Calculations on the (10-1) surface of Sr2GdRuO6 (space group P21/c) (ending in O over O and O) with DFT-r2SCAN yield a local magnetic moment of the topmost Ru atoms of 1.37 μB and a local magnetic moment of the topmost Gd atoms of 6.73 μB.
Calculations on Tl on Pb's site in PbB4O7 (space group Pmn21) with DD-RSH-CAM yield a (+/0) CTL above the VBM of 1.66 eV, a (+/0) CTL below the CBM of 5.21 eV, a (0/-) CTL above the VBM of 2.35 eV and a (0/-) CTL below the CBM of 4.52 eV.
With r2SCAN with HSE06 band edges, we obtain for a vacant sulfur site in ordered Ge₀.₅Si₀.₅S₂ (space group I4̄, #82) an emission linewidth at 300 K for electron capture by the +2 charge state of 0.45 eV.
With DFT-HSE06, we obtain for a lithium-on-zinc substitution neighboring the hydrogen interstitial in InGaZnO₄ (IGZO) (space group P2/m, #10) (ordered alloy phase) a defect magnetic moment μ in the q = +1 state of 1 μB and a defect magnetic moment μ in the q = 0 state of 0 μB.
With DFT-HSE06, we obtain for the (101̄) face of ordered ZnGe₀.₅Si₀.₅N₂ (space group P2₁, #4) (terminated by N (out of ZnN), with Zn (out of ZnN) and Zn beneath, from the bulk band edges) an ionization potential of 7.05 eV.
Calculations on the (101̄2) face of Sc₂Fe₃Si (space group P6₃/mmc, #194) (Sc-terminated, with 2 Fe, Sc and Fe beneath) with DFT-r2SCAN yield an out-of-plane displacement of outer scandium atoms (positive away from the slab centre) of -0.15 Å.
Calculations on the (011) face of BaLaAgTe₃ (space group Cmcm, #63) (Ag-terminated, with Te beneath, from the bulk band edges) with DFT-HSE06 yield an electron affinity χ of 4.01 eV.
With RPA+ on r2SCAN's orbitals, we obtain for Bᵢ migration in α-quartz germanium dioxide (+3 charge state) (remark: r2SCAN's barrier changed by +0.32 eV from the smaller supercell to the larger, so it may not be converged in the cell's size; this method missed its lab check) a migration energy Em parallel to [0 0 1] of 0.84 eV.
Calculations on the (100) face of ordered In₀.₇₅Al₀.₂₅As (space group P4̄3m, #215) (terminated by half a plane of In, with 2 As beneath) with r2SCAN+rVV10 yield a γ_surf of 0.92 J/m^2.
With DFT-r2SCAN, we obtain for the (112̄0) face of GdCuO₂ (space group R3̄m, #166) (GdCuO₂-terminated, with GdCuO₂ beneath, from the bulk band edges) an electron affinity χ of 1.28 eV.
Calculations on a dilute oxygen-on-carbon substitution in Ta₃GaC₂ (space group P6₃/mmc, #194) with DFT-r2SCAN (remark: with a chemical potential of -0.97 eV for the replaced atom) yield a heat of solution ΔH_sol from the pure element of -2.13 eV.
With r2SCAN+rVV10, we obtain for the (201̄) face of C₆H₂Cl₃OTl (space group C2/c, #15) (terminated by HCl (out of TlHOCl), with C, C, Cl (out of HCl), C, C, H (out of HCl), C, C, TlO (out of TlHOCl) and Cl beneath) an out-of-plane displacement of outer chlorine atoms (positive away from the slab centre) of 0.07 Å and an out-of-plane displacement of outer hydrogen atoms (positive away from the slab centre) of -0.02 Å.
Calculations on the (102̄) face of C₆H₆CuN₈O₄ (space group P2₁/c, #14) (terminated by half a plane of H, with half a plane of H and CH beneath, from the bulk band edges) with DFT-HSE06 yield an ionization potential of 7.03 eV.
Calculations on a fluorine-on-sulfur substitution in NaS₂ (sodium tetrasulfide) (space group I4̄2d, #122) (16e (0.03, 0.25, 0.3), under optimal growth conditions for forming this defect) with r2SCAN with HSE06 band edges (remark: further charges may be stable) yield a formation energy (charge +1, Fermi level at VBM) of 1.17 eV, a formation energy (charge 0, Fermi level at VBM) of 0.88 eV and a formation energy (charge -1, Fermi level at VBM) of 2.53 eV.
Calculations on a substitutionally disordered alloy of BₓCr₁₋ₓAs (x = 0.967) (space group F4̄3m, #216) with DFT-HSE06 yield a calculated E_gap of 0.89 eV.
Calculations on a tellurium interstitial in Y₂TeSe₂ (space group Immm, #71) with r2SCAN+rVV10 with HSE06 band edges (remark: further charges may be stable) yield an unpaired electron number in the q = +4 state of 0.00, an unpaired electron number in the q = +1 state of 1, an unpaired electron number in the q = 0 state of 0.00, an unpaired electron number in the q = -1 state of 1 and an unpaired electron number in the q = -2 state of 0.00.
With DFT-r2SCAN, we obtain for the (121) face of ordered Mg₀.₅Zn₁.₅Ga (space group Immm, #71) (Zn-terminated, with Zn and 2 Ga beneath) an isotropic part of the surface stress tensor (positive for tension) of 1.5 N/m.
With DFT-r2SCAN, we obtain for the (101) face of Pd₅SnSi (space group P4/mmm, #123) (Pd-terminated, with Pd and Pd beneath and, on the other side, Pd-terminated, with Pd and SnSi beneath) an average surface energy of the two slab faces of 1.54 J/m^2 and an average tensile surface stress (τ11 + τ22)/2 of 1.6 N/m.
Calculations on a nitrogen-on-oxygen substitution in SiO₂ (silica) (space group Cc, #9) (Wyck. 4a, frac. coords. 0.44 0.44 0.02, most defect-favoring growth limit) with r2SCAN with HSE06 band edges yield a defect formation enthalpy with the Fermi energy at midgap of 2.57 eV.
Calculations on the (010) face of SnO₂ (tin dioxide) (space group Pbcn, #60) (terminated by 2 O, with 2 Sn beneath, from the bulk band edges) with DFT-HSE06 yield an electron affinity χ of 5.50 eV. Measurements on SnO2 (P42/mnm) find an electron affinity of 4.8 eV.
Calculations on an aluminum-on-gallium substitution neighboring a titanium-on-gallium substitution in beta-gallium oxide with DFT-HSE06 yield a (+/0) CTL above the VBM of 3.50 eV and a (+/0) CTL below the CBM of 0.69 eV.
Calculations on the (001) surface of Ge(SO3)2 (space group P21/c) (ending in half a plane of O over S, O, O, Ge, O, O, S and 2 O) with DFT-r2SCAN yield a γ_surf of 0.66 J/m^2.
Calculations on a silver antisite on the barium site in BaAg₂SnSe₄ (space group I222, #23) with DD-RSH-CAM yield a (0/-) CTL above the VBM of 0.03 eV and a (0/-) CTL below the CBM of 1.26 eV.
Calculations on the (310) face of Nb₅Sb₄ (space group I4/m, #87) (terminated by Sb (out of NbSb), with Nb, Sb, Nb (out of NbSb) and Nb beneath) with DFT-r2SCAN yield a workfunction of 4.73 eV.
Calculations on a barium interstitial in Ba₃Al₄O₉ (space group P1̄, #2) with DFT-HSE06 (remark: further charges may be stable) yield a (2+/+) CTL above the VBM of 4.70 eV and a (2+/+) CTL below the CBM of 0.72 eV.
With r2SCAN with HSE06 band edges, we obtain for a sulfur-on-nitrogen substitution in Sr₂CrN₃ (space group P1̄, #2) (Wyckoff position 2i (0.13, 0.35, 0.74), at the chemical potential limit that most favours the defect) a formation energy (charge +1, Fermi level at VBM) of 1.27 eV, a formation energy (charge 0, Fermi level at VBM) of 2.16 eV and a formation energy (charge -1, Fermi level at VBM) of 4.67 eV.
Calculations on Ba vacancy in Ba2AlNbO6 (space group Fm-3m) (in the growth that favours it most) with r2SCAN with HSE06 band edges (remark: further charges may be stable) yield a formation energy (charge +2, Fermi level at VBM) of 4.08 eV, a formation energy (charge 0, Fermi level at VBM) of 5.50 eV, a formation energy (charge -1, Fermi level at VBM) of 5.62 eV and a formation energy (charge -2, Fermi level at VBM) of 6.21 eV.
With DFT-HSE06, we obtain for the (101) face of C₄H₁₂N₂O₆V₂ (space group P2₁/c, #14) (terminated by half a plane of O₂H₂, with H (out of VCNH), H (out of COH₃), COH₂ (out of COH₃), VCN (out of VCNH), half a plane of O₂H₂ and O₂H₂ beneath, from the bulk band edges) an electron affinity χ of 2.99 eV.
With DD-RSH-CAM, we obtain for a tantalum antisite on the scandium site in wolframite-type scandium tantalate (space group P2/c, #13) an emission linewidth at 300 K for hole capture by the +1 charge state of 0.74 eV.
With r2SCAN with HSE06 band edges, we obtain for a magnesium antisite on the aluminum site in Mg₃Al₁₄O₂₄ (space group Cm, #8) (4b position, fractional coordinates 0.0, 0.25, 0.38) (remark: further charges may be stable) an unpaired electron number in the q = 0 state of 1 and an unpaired electron number in the q = -1 state of 0.00.
With DFT-HSE06, we obtain for a tungsten-on-tantalum substitution in Ba₂LaTaO₆ (space group C2/m, #12) a (+/0) CTL above the VBM of 3.77 eV, a (+/0) CTL below the CBM of 1.33 eV, a (0/-) CTL above the VBM of 4.29 eV, a (0/-) CTL below the CBM of 0.81 eV, a (-/2-) CTL above the VBM of 4.68 eV and a (-/2-) CTL below the CBM of 0.42 eV.
Calculations on a nitrogen-on-tellurium substitution in Cu₂CdSiTeSe₃ (space group Cm, #8) (in the growth environment that most promotes this defect) with r2SCAN with HSE06 band edges yield a formation energy (charge 0, Fermi level at VBM) of 3.48 eV and a formation energy (charge -1, Fermi level at VBM) of 3.54 eV.